- YTi2AlC (#123): DFT-LDA cell volume per atom 16.4 Å3/atom
- rhombohedral perovskite potassium niobium oxide: GGA-PBEsol softest optical mode frequency at q = 0 (negative if unstable) 176.7 cm⁻¹